## HfZr2S5Se (P3m1)
r2SCAN results
CBM effective mass: 0.66 m_0

## monoclinic Y4Te3Se4 (C2/m, monoclinic)
LDA results
remark: doubtful
CBM effective mass: 0.40 m_0

## vacancy-ordered double perovskite Rb2TeBr6 (Fm-3m, cubic), on the lattice of Cs2TeBr6
PBEsol results
CBM effective mass: 0.39 m_0

## triclinic GaScZnSe2STe (P1, triclinic)
PBEsol results
CBM effective mass: 0.72 m_0

## rhombohedral Cu2SiCl6 (R3, rhombohedral)
HSE06+D3(BJ) results
CBM effective mass: 0.57 m_0

## cubic SnFeMnTa (F-43m, cubic)
HISS results
CBM effective mass: 0.32 m_0

## monoclinic Zn2K3RbSe4 (Cm, monoclinic)
r2SCAN+D3(BJ) results
CBM effective mass: 0.26 m_0

## tetragonal ordered Sn0.1Ge0.3Si0.6 (I-4m2, tetragonal)
optB88-vdW results
CBM effective mass: 0.28 m_0

## tetragonal Zn2GeSiP4 (I-4, tetragonal)
r2SCAN results
CBM effective mass: 0.51 m_0

## NaLiAl2Te4 (I-4)
PBEsol results
remark: doubtful
CBM effective mass: 0.31 m_0

## TaPtAl (F-43m)
PBEsol results
CBM effective mass: 0.14 m_0

## ZnIn2S2Se2 (C2)
LDA results
CBM effective mass: 0.13 m_0

## rhombohedral In2Zn2HgO6 (R3m, rhombohedral)
r2SCAN results
remark: doubtful: the gap is so narrow that the bands may be inverted
CBM effective mass: 0.13 m_0

## Rb2NaLi3H6 (C2)
WC results
remark: doubtful
CBM effective mass: 0.53 m_0

## monoclinic Ba2CN2BrCl (Cm, monoclinic)
PBEsol results
CBM effective mass: 0.45 m_0

## monoclinic GaAlPSb (Cc, monoclinic)
PBEsol results
remark: doubtful
CBM effective mass: 0.31 m_0

## tetragonal HgLiAgSiS4 (I-4, tetragonal)
PBEsol results
CBM effective mass: 0.23 m_0

## SnHg2Cd2S5 (Imm2)
LDA results
CBM effective mass: 0.15 m_0

## orthorhombic TaScO4 (Cmc21, orthorhombic)
r2SCAN results
remark: doubtful
CBM effective mass: 2.12 m_0

## orthorhombic CdBeSe2 (Pmc21, orthorhombic)
GLLB-SC results
CBM effective mass: 0.18 m_0

## tetragonal SnCd2SiP4 (I-4, tetragonal)
PBEsol results
CBM effective mass: 0.11 m_0

## cubic AlCsH4 (F-43m, cubic)
r2SCAN results
CBM effective mass: 0.88 m_0

## triclinic InAl3Sc4O12 (P-1, triclinic)
PBEsol results
CBM effective mass: 3.13 m_0

## orthorhombic Fe3Ru3TiHf2Si3 (Imm2, orthorhombic)
SCAN+rVV10 results
remark: doubtful
CBM effective mass: 1.09 m_0

## Be2Si2P3As (C2)
N12 results
CBM effective mass: 0.34 m_0

## cubic Ga4CdZnO8 (F-43m, cubic)
TPSS results
CBM effective mass: 0.22 m_0

## trigonal GaIn2PAs2 (P3m1, trigonal)
r2SCAN results
CBM effective mass: 0.03 m_0

## rhombohedral ZnCd2CaTe4 (R3m, rhombohedral)
rVV10+U results
CBM effective mass: 0.09 m_0

## rhombohedral ZnCd2CaS4 (R3m, rhombohedral)
r2SCAN results
CBM effective mass: 0.20 m_0

## triclinic AlPO3Se (P1, triclinic)
r2SCAN results
CBM effective mass: 0.47 m_0

## trigonal InCdRbI6 (P312, trigonal)
r2SCAN+D3(BJ)-ATM results
CBM effective mass: 0.64 m_0

## monoclinic Ga2Se2S (Cm, monoclinic)
rVV10 results
CBM effective mass: 0.09 m_0